Computed values

wurtzite GaN (space group P63mc), Fe on Ga's site next to interstitial N, charge +1, spin 5/2, about C1 symmetry, nucleus: Ga with 4 N at 1.93 to 1.96 Å, 3.17 Å from the atom with the most spin by r2SCAN on HSE06 geometries (remark: a state with opposed spins is lower; not HSE06's ground state; the isotropic part lacks core polarization; in a test radical the isotropic part was over 25% off the all-electron value) -> Fermi contact term for ⁶⁹Ga 7.01 MHz, anisotropic part (A∥ − a_iso)/2 of the ⁶⁹Ga hyperfine interaction 1.00 MHz
β-Ga2O3, Fe_Ga defect, charge -1, spin 2, on the Ga site with 6 O at a mean 2.00 Å, about Cs symmetry, nucleus: Ga with 4 O at 1.80 to 1.88 Å, 3.28 Å from the atom with the most spin, mean of 2 alike by r2SCAN on HSE06 geometries (remark: rough, as it's sensitive to the k-mesh; the isotropic part lacks core polarization; in a test radical the isotropic part was over 25% off the all-electron value) -> Fermi contact term for ⁶⁹Ga 6.82 MHz, anisotropic part (A∥ − a_iso)/2 of the ⁶⁹Ga hyperfine interaction 0.48 MHz